Simulation summary

With r²SCAN fit to orders, mean field, we obtain for calcite-type vanadium borate (transition: Curie) a mean-field estimate of the Curie point from J$_{ij}$ fitted to spin-configuration energies of 122 K.
With r²SCAN fit to orders, we obtain for rhombohedral barium nickel fluoride in R3m (transition: Curie) a mean-field estimate of the Curie point from J$_{ij}$ fitted to spin-configuration energies of 275 K, a Curie-Weiss temperature from energy mapping of -271 K and a magnon bandwidth W from a fit to the energies of magnetic configurations of 103 meV.